Computed values

## hydrogen interstitial (H_i) in a-In-Ga-Mg-O with In:Ga:Mg = 1:1:1, charge +1, hydroxyl O bonded to Ga at 1.92 Å and In at 2.30 and 2.38 Å, next O at 1.72 Å from H
r2SCAN results
remark: a learned potential made the glass; this method's wavenumbers just missed their lab check
harmonic O–H stretch wavenumber: 3087 cm^-1
d_O-H: 0.999 Å
Bader charge on H: 0.63 e

## hydrogen interstitial (H_i) in a-In-Si-Zn-O with In:Si:Zn = 3:1:2, charge -1, hydroxyl O bonded to Zn at 2.01 Å and In at 2.27 and 2.61 Å, next O at 2.49 Å from H
r2SCAN results
remark: a learned potential made the glass; this method's wavenumbers just missed their lab check
harmonic O–H stretch wavenumber: 3686 cm^-1
d_O-H: 0.969 Å
Bader charge on H: 0.56 e